Computed values

AuAlSe2 (space group Ibam) by r2SCAN meta-GGA => net moment 0.00 μB per atom
Ba1 Hg1 Si1 Te4 (space group I-4) by r2SCAN+rVV10 => net moment 0.00 μB per atom
MoO2Cl2·H2O (space group P21/m) by r2SCAN meta-GGA => net moment 0.00 μB per atom
Al3 La1 S6 (space group R3) by r2SCAN meta-GGA => net moment 0.00 μB per atom
h-MgO (space group P63/mmc) by HSE06 hybrid DFT => net moment 0.00 μB per atom
Sn1 Sr3 Te4 (space group Pm-3m) by r2SCAN+rVV10 => net moment 0.00 μB per atom
As1 O4 Sb1 (space group P21/m) by HSE06 hybrid DFT => net moment 0.00 μB per atom
KPd3P4 (space group P6/mmm) by r2SCAN meta-GGA => net moment 0.00 μB per atom
Ba2Si2HF (space group R3m) by r2SCAN meta-GGA => net moment 0.00 μB per atom
NaLiHg2Sb2 (space group P-4m2) by r2SCAN meta-GGA => net moment 0.00 μB per atom
La1 Li1 Sb2 (space group I4/mmm) by r2SCAN meta-GGA => net moment 0.00 μB per atom
Li3 Se8 Ta1 Zn4 (space group P-4) by r2SCAN meta-GGA => net moment 0.00 μB per atom